Calculated properties

W2Mo3Te6Cl6 (P1, No. 1) by r2SCAN+rVV10 => volumetric mass density 6.40 g/cm^3, E_compound − E_competing phases 51 meV atom⁻¹, atomisation energy per atom 4.03 eV per atom
HgPt(CN)2 (Immm, No. 71) by r2SCAN+D4 => volumetric mass density 8.11 g/cm^3, electronic DOS g(EF) 0.16 per eV per atom
Co2ZrAl (Fm-3m) by DFT (r2SCAN) => volumetric mass density 6.98 g/cm^3, E_compound − E_competing phases -87 meV atom⁻¹, atomisation energy per atom 5.20 eV per atom, electronic DOS g(EF) 0.24 per eV per atom
Cu2ZnMn3O8 (R-3m, No. 166) by r2SCAN+rVV10 => volumetric mass density 5.75 g/cm^3, atomisation energy per atom 4.78 eV per atom
Cs2YInH6 (Fm-3m, No. 225) by DFT (r2SCAN) => volumetric mass density 3.68 g/cm^3, E_compound − E_competing phases 249 meV atom⁻¹, atomisation energy per atom 2.38 eV per atom
Sc2Cu3Sn3 (P63/mcm), no spin by DFT (r2SCAN) => volumetric mass density 6.67 g/cm^3, atomisation energy per atom 3.97 eV per atom, electronic DOS g(EF) 0.554 per eV per atom
Ca3Ga2N4 (C2/c) by DFT (r2SCAN) => volumetric mass density 4.27 g/cm^3, E_compound − E_competing phases -36 meV atom⁻¹, atomisation energy per atom 4.39 eV per atom [experiment: density 4.211 g/cm³ (α, monoclinic, X-ray density)]
CoSnF6 (R-3, No. 148) by r2SCAN+U => volumetric mass density 4.52 g/cm^3, E_compound − E_competing phases -73 meV atom⁻¹
Ta4Os2B3 (Pmma, No. 51) by DFT (PBE) => volumetric mass density 16.31 g/cm^3, E_compound − E_competing phases 102 meV atom⁻¹, atomisation energy per atom 8.08 eV per atom, electronic DOS g(EF) 0.28 per eV per atom
spinel HgCr2Se4 by DFT (PBE) => volumetric mass density 6.39 g/cm^3, E_compound − E_competing phases -15 meV atom⁻¹, atomisation energy per atom 3.15 eV per atom
NaMn3O6 (C2/m) by r2SCAN+U => volumetric mass density 3.81 g/cm^3, E_compound − E_competing phases 14 meV atom⁻¹
YCuSi (P63/mmc) by DFT (PBEsol) => volumetric mass density 5.55 g/cm^3, electronic DOS g(EF) 0.44 per eV per atom